Calculated properties

Si$_8$C$_5$Ge$_3$ in Cm, P substitutional on Ge (site 1 of 3), 1 in 6 | BEEF-vdW (remark: doubtful: it includes the strain energy of another functional's geometry) | energy of substitution -0.74 eV
rutile-type ZrO2 in P42/mnm, neutral H interstitial, 24-atom cell | DFT (r2SCAN) (remark: doubtful) | total spin magnetic moment of the cell 0.009 Bohr magnetons | maximum local spin moment 0.001 Bohr magnetons
MgPdGa, (10$\bar{1}$0) surface slab, about 8 Å thick (on the ordered crystal's own axes), with Al for the outermost Ga | HISS | DOS within ~0.2 eV of E$_F$ 0.315 states/eV per atom
NiAu in P4/nmm | DFT (PBEsol) | lattice parameter along the a axis 2.817 Å | c lattice constant 6.903 Å | density 15.49 g/cm³ | average nearest-neighbor distance 2.509 Å | smallest interatomic separation 2.375 Å
Hf$_4$ZrSTe$_9$ in Cm | PET-OMat-S (machine-learned potential) (remark: doubtful: it includes the strain energy of another functional's geometry) | ΔH$_f$ -0.91 eV atom⁻¹
Ti$_5$Ge$_3$ in Fmmm, neutral vacancy on the Ge sublattice (9-fold site), 32-atom cell, Ti-rich | BEEF-vdW (remark: doubtful: it includes the strain energy of another functional's geometry) | energy of formation 1.10 eV
In$_2$BiSbTe$_4$ in P2/m, P substitutional on Te (next to 2 Bi, 3 In and 1 Sb), 1 in 16 | DFT (r2SCAN) (remark: doubtful: the cells may differ in a second way, such as a distortion that only some of them made, so their differences needn't come from the stated change) | energy of substitution 0.55 eV
CsNa$_2$H$_2$F in Immm | PET-MAD-S 1.6 (machine-learned potential) (remark: doubtful: it relaxed to a cell whose proportions differ from the given one's by over 8%) | atomic volume 18.4 Å^3/atom
In$_2$GaP$_2$Sb in Imm2, (010) face, 18.8 Å film | hybrid DFT (HSE06) | VBM depth below vacuum 4.95 eV
ZrTiTaGe$_2$ in Cmmm | AM05 (remark: doubtful: it includes the strain energy of another functional's geometry) | ΔH$_f$ -0.71 eV atom⁻¹
Nb2WSe6 in C2/m | HSE06+D3(BJ) (remark: doubtful: it includes the strain energy of another functional's geometry) | ΔH$_f$ -0.75 eV atom⁻¹
Fe$_2$Ni$_3$Cu in P4/mmm | DFT (r2SCAN) | atomic volume 11.1 Å^3/atom